First-principles data

Sn3SiO8 (space group R-3) (-1.5% biaxial strain in the (10-10) plane) was studied in DFT-PBE, where its volume equals 10.2 Å³ per atom.

Within DFT-PBEsol, TiFeO3 (space group R3c) (+0.75% biaxial strain in the (0001) plane) (remark: doubtful) is found to have a density of states within about 0.2 eV of the Fermi level of 0.424 states/eV per atom and a spin polarisation near the Fermi level of -99.98 %.

Within DFT (LDA), Rb2BaZnF6 (space group P4/mmm) is found to have a mean electron mass of 0.51 electron masses.

Within DFT (LDA), Cd₂SiO₄ (space group I4/mmm, No. 139) (on the lattice of Mg2SiO4) is found to have a computed smallest direct gap of 3.206 eV.

Within DFT-PBE, simple cubic Sb (remark: doubtful) is found to have a density of states within about 0.2 eV of the Fermi level of 0.508 states/eV per atom.

rock-salt NbC (space group Fm-3m) was studied in DFT-PBEsol, where its density of states within about 0.2 eV of the Fermi level equals 0.360 states/eV per atom, its mean Fermi velocity equals 8.203 10⁵ m/s, its shear modulus (Hill average) equals 215.0 GPa, its Young's modulus (Hill average) equals 527.6 GPa, its elastic constant C11 equals 723.1 GPa and its elastic constant C12 equals 121.8 GPa. As measured, it has a shear modulus of 167 GPa (average shear modulus), a Young's modulus of 580 GPa, a C11 of 620 GPa (rock salt, single crystal) and a C12 of 200 GPa (rock salt, single crystal).

Al₃PAs₂ (space group I4̄m2, No. 119) was studied in r2SCAN+rVV10, where its shear modulus (Hill average) equals 46.79 GPa, its Young's modulus (Hill average) equals 118.1 GPa, its elastic constant C11 equals 154.5 GPa, its elastic constant C12 equals 32.47 GPa and its elastic constant C13 equals 61.62 GPa.

Within PBE+D3(BJ), VPt₂Te₆ (space group C2/m, No. 12) is found to have a net moment of 0.22 μB per atom.

Within DFT-PBEsol, YGa2AlN4 (space group Pm) (-0.8% biaxial strain in the (001) plane) is found to have a volume of 12.5 Å³ per atom.

BaPd₂Bi₂ (space group P4/mmm, No. 123) was studied in DFT-PBEsol, where its density of states within about 0.2 eV of the Fermi level equals 0.532 states/eV per atom.

PbTaGe₂ (space group Pmm2, No. 25) was studied in RPBE, where its computed band gap equals 0.00 eV.

Within HSEsol, cubic BaTiO₃ is found to have a computed band gap of 3.18 eV. As measured, it has a band gap of 3.41 eV (thermal gap from high-temperature equilibrium conductivity (above 600 C), conductivity minimum vs PO2).